DFT results

Hf1 S4 Se2 Sn2 (C2/m, #12), using the Sn₂PtS₄Se₂ cell parameters / SG4 / D(E) averaged from about 0.2 eV below to about 0.2 eV above EF: 0.075 states/eV per atom
Al2 B2 N1 P3 (P3m1, #156) / DFT (r2SCAN) (remark: doubtful: the gap is so narrow that the bands may be crossed or inverted) / calculated energy band gap: 0.05 eV